slab model of the tetragonal HfO2 (101) surface (P42/nmc, free-standing, 6 cation layers), indexed on a 3.6 × 3.6 × 5.2 Å cell, 1×2 cell, bare, doped with 2 La for Hf and 1 O vacancy per 89 Å² cell, dopants in the outermost cation layer by LDA on r²SCAN+rVV10 geometries (remark: the same calculation in r2SCAN+rVV10 missed its lab check; the doped film is only metastable; the doped film is only metastable with the dopants in the middle) => La segregation energy with respect to the middle of the slab (negative values favour segregation) -1.656 eV per La